Relaxed structures from a DFT study of Rh(CH2CHCH2)(CO) adsorbed on Al/Rh-terminated RhAl(110) precovered with 4.9 AlCl per nm²

They can include metastable forms and reference structures, such as a clean host or a free molecule. Learned potentials proposed many of the starting structures, and made any amorphous part.

A slab (Al37C4Cl5H5ORh33), relaxed in rev-vdW-DF2 with the first 32 atoms held:
85
Lattice="10.3569 0 0 -3.4523 9.7646 0 0 0 25" pbc="T T F"
Rh 0.863 1.221 6
Al 3.452 1.221 6
Rh 6.042 1.221 6
Al 8.631 1.221 6
Al 0 3.662 6
Rh 2.589 3.662 6
Al 5.178 3.662 6
Rh 7.768 3.662 6
Rh -0.863 6.103 6
Al 1.726 6.103 6
Rh 4.315 6.103 6
Al 6.905 6.103 6
Al -1.726 8.544 6
Rh 0.863 8.544 6
Al 3.452 8.544 6
Rh 6.042 8.544 6
Al 0 0 8.114
Rh 2.589 0 8.114
Al 5.178 0 8.114
Rh 7.768 0 8.114
Rh -0.863 2.441 8.114
Al 1.726 2.441 8.114
Rh 4.315 2.441 8.114
Al 6.905 2.441 8.114
Al -1.726 4.882 8.114
Rh 0.863 4.882 8.114
Al 3.452 4.882 8.114
Rh 6.042 4.882 8.114
Rh -2.589 7.324 8.114
Al 0 7.324 8.114
Rh 2.589 7.324 8.114
Al 5.179 7.324 8.114
Rh 0.853 1.237 10.211
Al 3.454 1.231 10.225
Rh 6.037 1.221 10.2
Al 8.622 1.22 10.231
Rh 2.563 3.683 10.225
Rh 7.78 3.651 10.229
Rh -0.848 6.093 10.202
Al 1.728 6.108 10.233
Rh 4.336 6.089 10.208
Al -1.719 8.541 10.219
Al 3.461 8.538 10.214
Rh 6.052 8.525 10.191
Rh 0.845 8.565 10.22
Al -0.017 3.667 10.256
Al 5.183 3.675 10.266
Al 6.891 6.08 10.253
Rh 7.79 0.013 12.287
Rh 4.281 2.389 12.311
Al 1.691 2.467 12.345
Rh 2.605 7.28 12.273
Rh -2.578 7.351 12.27
Al 6.901 9.758 12.264
Rh 2.567 0.047 12.397
Al 6.845 2.442 12.38
Al 3.48 4.841 12.405
Rh 0.861 4.878 12.396
Rh 6.027 4.897 12.418
Al 8.576 4.906 12.365
Al 0.031 7.39 12.364
Al 1.799 9.713 12.418
Rh 9.46 2.424 12.466
Al 5.176 7.35 12.475
Al 3.475 1.34 14.319
Al 1.732 6.339 14.35
Al -1.837 8.518 14.287
Al 8.659 0.88 14.369
Al -0.11 3.739 14.427
Rh -0.809 6.22 14.474
C 6.281 4.653 14.635
H 6.247 3.574 14.825
H 5.323 5.11 14.914
C 7.366 5.276 15.38
H 8.44 3.491 15.745
Cl 6.997 9.29 15.731
C 8.512 4.589 15.846
H 7.143 6.254 15.821
Cl 1.212 2.871 15.914
Cl 2.965 6.183 16.084
C -0.338 7.086 16.099
Cl 7.604 1.23 16.192
Cl 3.978 0.752 16.287
H -1.397 4.882 16.797
O -0.179 7.403 17.199

A slab (Al37C4Cl5H5ORh33), relaxed in rev-vdW-DF2 with the first 32 atoms held:
85
Lattice="10.3569 0 0 -3.4523 9.7646 0 0 0 25" pbc="T T F"
Rh 0.863 1.221 6
Al 3.452 1.221 6
Rh 6.042 1.221 6
Al 8.631 1.221 6
Al 0 3.662 6
Rh 2.589 3.662 6
Al 5.178 3.662 6
Rh 7.768 3.662 6
Rh -0.863 6.103 6
Al 1.726 6.103 6
Rh 4.315 6.103 6
Al 6.905 6.103 6
Al -1.726 8.544 6
Rh 0.863 8.544 6
Al 3.452 8.544 6
Rh 6.042 8.544 6
Al 0 0 8.114
Rh 2.589 0 8.114
Al 5.178 0 8.114
Rh 7.768 0 8.114
Rh -0.863 2.441 8.114
Al 1.726 2.441 8.114
Rh 4.315 2.441 8.114
Al 6.905 2.441 8.114
Al -1.726 4.882 8.114
Rh 0.863 4.882 8.114
Al 3.452 4.882 8.114
Rh 6.042 4.882 8.114
Rh -2.589 7.324 8.114
Al 0 7.324 8.114
Rh 2.589 7.324 8.114
Al 5.179 7.324 8.114
Rh 0.879 1.214 10.235
Al 3.437 1.227 10.226
Rh 6.05 1.211 10.216
Al 8.622 1.217 10.23
Al -0.001 3.652 10.218
Rh 2.59 3.661 10.194
Al 5.184 3.688 10.246
Rh 7.759 3.67 10.2
Rh -0.849 6.084 10.197
Al 1.743 6.091 10.233
Rh 4.298 6.126 10.239
Al -1.728 8.536 10.218
Rh 0.872 8.537 10.206
Al 3.456 8.545 10.248
Rh 6.019 8.557 10.227
Al 6.909 6.092 10.25
Al 5.158 0.012 12.289
Rh 4.295 2.409 12.264
Rh 9.426 2.407 12.292
Al 6.84 2.479 12.339
Rh 0.877 4.883 12.278
Al 0.022 7.296 12.281
Rh -2.541 7.356 12.298
Al 3.542 4.885 12.382
Rh 6.104 4.896 12.383
Al 5.25 7.305 12.402
Rh -0.853 9.73 12.403
Al -3.441 9.756 12.356
Al 1.624 2.436 12.484
Al -1.687 4.888 12.453
Rh 2.601 7.347 12.459
Rh 4.303 9.748 12.487
Al 3.473 1.289 14.314
Al 8.655 1.398 14.312
Al 1.605 5.949 14.339
Al -1.654 8.314 14.346
Rh 2.691 3.669 14.447
C 5.787 5.203 14.543
Al 3.24 8.678 14.454
H 5.427 6.199 14.837
H 6.835 5.123 14.876
H 5.46 3.147 15.176
C 5.015 4.146 15.226
Cl -0.005 6.863 15.698
Cl 4.91 0.329 15.753
C 1.467 3.15 15.803
Cl -2.6 9.191 16.066
C 4.048 4.361 16.199
Cl 8.111 1.976 16.267
Cl 3.982 7.997 16.343
H 3.789 5.379 16.489
O 0.782 2.954 16.711
H 3.863 3.585 16.945

A slab (Al37C4Cl5H5ORh33), relaxed in rev-vdW-DF2 with the first 32 atoms held:
85
Lattice="10.3569 0 0 -3.4523 9.7646 0 0 0 25" pbc="T T F"
Rh 0.863 1.221 6
Al 3.452 1.221 6
Rh 6.042 1.221 6
Al 8.631 1.221 6
Al 0 3.662 6
Rh 2.589 3.662 6
Al 5.178 3.662 6
Rh 7.768 3.662 6
Rh -0.863 6.103 6
Al 1.726 6.103 6
Rh 4.315 6.103 6
Al 6.905 6.103 6
Al -1.726 8.544 6
Rh 0.863 8.544 6
Al 3.452 8.544 6
Rh 6.042 8.544 6
Al 0 0 8.114
Rh 2.589 0 8.114
Al 5.178 0 8.114
Rh 7.768 0 8.114
Rh -0.863 2.441 8.114
Al 1.726 2.441 8.114
Rh 4.315 2.441 8.114
Al 6.905 2.441 8.114
Al -1.726 4.882 8.114
Rh 0.863 4.882 8.114
Al 3.452 4.882 8.114
Rh 6.042 4.882 8.114
Rh -2.589 7.324 8.114
Al 0 7.324 8.114
Rh 2.589 7.324 8.114
Al 5.179 7.324 8.114
Rh 0.854 1.228 10.206
Al 3.454 1.229 10.218
Rh 6.064 1.208 10.227
Al 8.627 1.22 10.248
Rh 7.785 3.639 10.239
Al -0.016 3.674 10.233
Rh 2.575 3.681 10.197
Rh -0.864 6.104 10.194
Al 1.727 6.113 10.218
Rh 4.324 6.095 10.2
Al 6.898 6.076 10.246
Al -1.71 8.538 10.226
Al 3.461 8.548 10.23
Rh 0.847 8.551 10.235
Rh 6.032 8.554 10.216
Al 5.174 3.673 10.25
Rh 4.267 2.409 12.298
Al 1.704 2.469 12.281
Rh 0.849 4.882 12.279
Al 5.243 7.286 12.338
Rh -2.569 7.356 12.263
Rh 2.657 7.359 12.293
Al -3.432 9.754 12.289
Rh 2.579 0.035 12.403
Al 5.167 0.01 12.356
Al 6.833 2.461 12.403
Rh 5.979 4.87 12.382
Al 8.541 4.881 12.382
Rh 7.78 0.018 12.487
Rh 9.482 2.419 12.459
Al 3.413 4.877 12.453
Al 0.102 7.329 12.481
Al 3.381 1.453 14.346
Al 0.119 3.817 14.339
Al 3.428 8.368 14.313
Al -1.747 8.478 14.313
Rh -0.965 6.098 14.446
Al 8.843 1.089 14.454
C 6.302 4.562 14.539
H 6.667 3.568 14.834
H 5.255 4.636 14.876
C 7.071 5.623 15.22
H 6.623 6.62 15.167
Cl 1.733 2.902 15.696
C 0.261 6.621 15.799
Cl -3.184 9.435 15.752
Cl 4.325 0.574 16.066
C 8.035 5.414 16.198
Cl 8.111 1.777 16.344
Cl 3.975 7.797 16.269
H 8.295 4.397 16.495
O 0.947 6.823 16.704
H -2.142 6.192 16.941

A slab (Al37Cl5Rh32), relaxed in rev-vdW-DF2 with the first 32 atoms held:
74
Lattice="10.3569 0 0 -3.4523 9.7646 0 0 0 25" pbc="T T F"
Rh 0.863 1.221 6
Al 3.452 1.221 6
Rh 6.042 1.221 6
Al 8.631 1.221 6
Al 0 3.662 6
Rh 2.589 3.662 6
Al 5.178 3.662 6
Rh 7.768 3.662 6
Rh -0.863 6.103 6
Al 1.726 6.103 6
Rh 4.315 6.103 6
Al 6.905 6.103 6
Al -1.726 8.544 6
Rh 0.863 8.544 6
Al 3.452 8.544 6
Rh 6.042 8.544 6
Al 0 0 8.114
Rh 2.589 0 8.114
Al 5.178 0 8.114
Rh 7.768 0 8.114
Rh -0.863 2.441 8.114
Al 1.726 2.441 8.114
Rh 4.315 2.441 8.114
Al 6.905 2.441 8.114
Al -1.726 4.882 8.114
Rh 0.863 4.882 8.114
Al 3.452 4.882 8.114
Rh 6.042 4.882 8.114
Rh -2.589 7.324 8.114
Al 0 7.324 8.114
Rh 2.589 7.324 8.114
Al 5.179 7.324 8.114
Rh 0.88 1.212 10.224
Al 3.442 1.233 10.232
Rh 6.065 1.217 10.215
Al 8.631 1.222 10.247
Rh 7.788 3.647 10.199
Al -0.003 3.659 10.233
Rh 2.589 3.662 10.214
Al 5.191 3.692 10.242
Rh -0.864 6.087 10.186
Al 1.736 6.088 10.231
Rh 4.278 6.135 10.23
Al 6.894 6.079 10.244
Al -1.741 8.539 10.223
Rh 0.869 8.546 10.193
Al 3.468 8.543 10.245
Rh 6.017 8.555 10.23
Al -0.027 7.327 12.212
Al 1.747 9.755 12.23
Rh 4.284 2.411 12.311
Rh 9.457 2.417 12.328
Rh 0.88 4.912 12.321
Rh 6.055 4.892 12.267
Rh -2.562 7.344 12.311
Al -3.442 9.758 12.336
Al 1.666 2.478 12.429
Al 6.836 2.5 12.4
Al 3.512 4.84 12.434
Al 5.255 7.283 12.45
Rh -0.855 9.751 12.428
Al -1.727 4.891 12.521
Rh 2.591 7.338 12.453
Rh 4.317 9.751 12.502
Al 3.725 1.168 14.249
Al 8.717 1.393 14.344
Al 1.408 6.152 14.268
Al -1.719 8.305 14.358
Al 3.319 8.63 14.451
Cl 5.028 0.33 15.833
Cl -0.054 6.949 15.782
Cl -2.651 9.213 16.065
Cl 3.927 7.648 16.251
Cl 8.39 1.823 16.382
